First-principles data

When holmium polonide (HoPo) (I4/mmm, no. 139) (+1% (001) biaxial strain) is calculated with DFT (PBEsol) (remark: doubtful), the distance from Ho to its farthest first-shell neighbor is 3.214 angstrom and the (001) out-of-plane strain is -0.089 %. We ran rev-vdW-DF2 on HoSCl (Pmmn, no. 59) (uniaxial strain ∥ [001]: -0.75%) and found that its distance from Ho to its farthest first-shell neighbor is 2.737 angstrom and its mean transverse normal strain is 0.079 %.